A (11-20)-oriented surface of Zn<sub>2</sub>InSb<sub>2</sub> [P-3m1] (8.6 Å film) was studied in HSE06, where its calculated bandgap equals 0.00 eV. A sheet of Sn2ZrF8 [C2/m] (1 layer) was studied in LDA (remark: doubtful), where its hole effective mass m<sub>h</sub>* harmonically averaged over directions equals 1.652 m_e. orthorhombic BeSiN<sub>2</sub> [Pna2<sub>1</sub>] was studied in GW (G0W0@r2SCAN), where its calculated widest DOS gap near the Fermi level E<sub>F</sub> equals 6.859 eV and its calculated HOMO-LUMO gap equals 6.859 eV. Iridium substituting for zinc in ZnSe (1 in 16) was studied in r2SCAN0, where its calculated widest DOS gap near the Fermi level E<sub>F</sub> equals 2.766 eV, its calculated HOMO-LUMO gap equals 2.766 eV, its total spin moment per cell equals 3 Bohr magnetons and its largest single-site spin moment (m<sub>max</sub>) equals 1.770 Bohr magnetons. As measured, ZnSe (F-43m) has a band gap of 2.7 eV (p-type). Within PBEsol, calcium substituting for strontium in SrRuIr<sub>2</sub>Ga<sub>4</sub> [R-3m] (1 in 4) is found to have an energy of substitution of -0.03 eV. Within optB88-vdW, carbon substituting for nitrogen in ordered Hf<sub>0.5</sub>Zr<sub>0.5</sub>N [P-6m2] (5.56% C) is found to have a density of states within about 0.4 eV of the Fermi energy of 0.255 states/eV per atom. Fe<sub>2</sub>CoNi [R3m] was studied in r2SCAN, where its lattice parameter along the a axis equals 2.501 Å, its cell length c equals 25.07 Å, its mass per unit volume equals 8.411 g/cm^3, its mean nearest-neighbour (NN) spacing equals 2.494 Å and its minimum nearest-neighbour distance equals 2.487 Å. Within r2SCAN, mercury substituting for zinc in LaPdZn [Pnma] (1 in 8) is found to have a density of states within about 0.4 eV of the Fermi energy of 0.639 states/eV per atom. The (10-10) surface of V2FePt6 [P-62m] (19.1 Å film) was studied in r2SCAN+rVV10 (remark: not the ground state), where its work function Φ equals 5.11 eV. Si<sub>8</sub>P<sub>7</sub>N [Cm] was studied in r2SCAN, where its ΔE<sub>f</sub> equals -0.11 eV/atom. Rhenium substituting for niobium in BaNb<sub>2</sub>O<sub>6</sub> [Pbam] (1 in 8) was studied in HSE06, where its energy of substitution equals 5.19 eV. Within HSE06, a 2D sheet of Bi<sub>2</sub>SbGaTe<sub>6</sub> [Pm] (2 layers) is found to have a calculated min. direct gap of 0.645 eV. Within optB88-vdW, a thin (100)-oriented layer of Y<sub>2</sub>HfGa<sub>2</sub> (about 14 Å thick (on the ordered crystal's own axes), with Pb for the outermost Ga) is found to have a density of states within about 0.2 eV of the Fermi energy of 1.071 states/eV per atom. Within r2SCAN, a (100)-oriented surface of Ca<sub>2</sub>PF [Pmmn] (9.6 Å film) is found to have a surface energy γ of 1.31 J/m². Tin substituting for indium in Hf<sub>2</sub>Au<sub>2</sub>In [P4<sub>2</sub>/mnm] (1 in 8) was studied in PBEsol, where its density of states within about 0.4 eV of the Fermi energy equals 0.565 states/eV per atom. Ba<sub>2</sub>CdBi<sub>2</sub> [Cmc2<sub>1</sub>] was studied in PBEsol, where its cell volume per atom equals 38.4 Å³ per atom.